Computed values

When CaTiTeO6 (No. 7) is calculated with r2SCAN, the total magnetic moment per atom is 0.00 μ_B/atom. When KNaCd3O4 (Cm) is calculated with r2SCAN, the total magnetic moment per atom is 0.00 μ_B/atom. We ran r2SCAN on V6ReSi (No. 200) and found that its total magnetic moment per atom is 0.00 μ_B/atom. When NaTe (Pbam) is calculated with r²SCAN+rVV10, the total magnetic moment per atom is 0.00 μ_B/atom. When RbFe2SbTe2 (No. 63) is calculated with PBE, the total magnetic moment per atom is 0.00 μ_B/atom. We ran PBE0 on BaWO4 (No. 125) and found that its total magnetic moment per atom is 0.00 μ_B/atom. When CsNaTiO3 (Cmcm) is calculated with r²SCAN+rVV10, the total magnetic moment per atom is 0.00 μ_B/atom. When Co2HfSi (No. 194) is calculated with r2SCAN, the total magnetic moment per atom is 0.00 μ_B/atom.